When SnMoO₂ (space group P2/c) is calculated with r²SCAN+U, the DOS at EF with SOC is 0.12 per eV per atom. When La2NpHfN4 (space group P2/m) is calculated with DFT-r2SCAN, the DOS at EF with SOC is 0.40 per eV per atom. When Mn₂Ir₉Zn (space group P4/mmm) is calculated with DFT-r2SCAN, the DOS at EF with SOC is 1.00 per eV per atom and the spin-orbit-corrected cohesive energy E_coh is 5.60 eV atom⁻¹. When Sr2Pt4ZnSn3 (space group P-4m2) is calculated with DFT-r2SCAN, the DOS at EF with SOC is 0.48 per eV per atom.